MgCdZnS3 (P3m1), (0001) in-plane biaxial strain of -1.2%
functional: r²SCAN+D3(BJ)
hole eff. mass (directional harmonic avg.): 0.575 m₀

Ni4AgCuIn2 (Pm)
functional: PET-OMat-S (machine-learned potential)
G_VRH: 41.82 GPa
Hill-averaged Young's modulus: 113.4 GPa